{"compound": "F3V", "system": "nanosheet", "method": "r²SCAN", "average distance from each atom to its closest neighbor [angstrom]": 1.949, "thickness d from the bottommost to the topmost atom [angstrom]": 2.054, "a [angstrom]": 5.334, "mean distance d_avg of the 2 nearest atoms from the F site [angstrom]": 1.949}